Calculated properties

Calculations on CaHf2Ir2 (I4/mmm) with DFT-PBEsol yield a lowest zone-centre optic mode frequency (negative when imaginary) of 105.7 cm^-1, a 300 K lattice-scattering resistivity in the basal plane of 32.15 uOhm cm, a phonon resistivity ρ_ph parallel to c at T = 300 K of 22.23 uOhm cm, a total EPC strength λ of 0.315 and a mean free path of electrons at 300 K of 7.074 nm.
With DFT-PBEsol, we obtain for Sc₂InN₃ (Immm) (uniaxial [100] strain of +1%) a calculated minimum direct band gap of 1.573 eV.
With DFT-PBEsol, we obtain for InAl₂AsP₂ (P3m1) (remark: without LO-TO splitting) a highest phonon wavenumber at q = 0 (without LO–TO splitting) of 428 cm^-1.
Calculations on TaTi₃C₂Si₂ (Pmm2) with SOGGA yield a calculated bandgap energy of 0.00 eV.